{"compound": "clean monoclinic HfO2(001)", "system": "ordered monolayer of the phosphonic acid C8H19O3P (R-PO(OH)2 → RPO3H* + H*, R = octyl, H* on a surface anion)", "method": "optB88-vdW on rev-vdW-DF2 geometries", "remark": "this kind of calculation missed its lab check; at one density or more, protons moved, so the layer isn't quite the equation's product; at one density or more, includes a rearrangement of the surface", "packing density with the lowest energy per molecule (out of 2.53 and 3.79) [molecules/nm²]": 2.53}
{"compound": "pristine W(110)", "system": "ordered monolayer of the sulfonic acid C8H18O3S (R-SO3H → RSO3* + ½ H2, R = octyl)", "method": "optB88-vdW on rev-vdW-DF2 geometries", "remark": "this kind of calculation missed its lab check", "packing density with the lowest energy per molecule (out of 3.54, 4.04 and 4.72) [molecules/nm²]": 4.72}
{"compound": "pristine Cu(111)", "system": "ordered monolayer of the phosphonic acid C6H6F9O3P (R-PO(OH)2 → RPO3H* + ½ H2, R = 1H,1H,2H,2H-perfluorohexyl)", "method": "r2SCAN+rVV10 on rev-vdW-DF2 geometries", "remark": "this kind of calculation missed its lab check", "packing density with the lowest energy per molecule (out of 2.6, 3.04 and 3.64) [molecules/nm²]": 3.64}
{"compound": "bare Mo(110)", "system": "ordered monolayer of the amine C12H27N (R-NH2 → RNH2*, R = dodecyl)", "method": "optB88-vdW on rev-vdW-DF2 geometries", "remark": "this kind of calculation missed its lab check", "packing density with the lowest energy per molecule (out of 3.58, 4.09 and 4.77) [molecules/nm²]": 3.58}
{"compound": "adsorbate-free α-Al2O3(0001)", "system": "ordered monolayer of the thiol C2H6S (R-SH → RS* + H*, R = ethyl, H* on a surface anion)", "method": "rev-vdW-DF2", "remark": "this kind of calculation missed its lab check", "packing density with the lowest energy per molecule (out of 2.56, 3.41 and 5.11) [molecules/nm²]": 2.56}
{"compound": "pristine Ru(0001)", "system": "ordered monolayer of the phosphonic acid C8H19O3P (R-PO(OH)2 → RPO3* + H2, R = octyl)", "method": "rev-vdW-DF2", "remark": "this kind of calculation missed its lab check", "packing density with the lowest energy per molecule (out of 3.17, 3.97 and 4.54) [molecules/nm²]": 3.97}